Calculated properties

beta-Si3N4 [P63/m], Ge on Si's site next to a vacancy of N, charge -2, spin 1/2, on the N site with 3 Si at a mean 1.74 Å, about Cs symmetry, nucleus: N with 2 Si at 1.69 to 1.72 Å and 1 Ge at 2.01 Å, 2.01 Å from the atom with the most spin
functional: r2SCAN on HSE06 geometries
remark: in a test radical the isotropic part was over 25% off the all-electron value
isotropic part of the nitrogen-14 hyperfine tensor: -4.89 MHz
¹⁴N anisotropic hyperfine constant b (A∥ = a + 2b): -0.32 MHz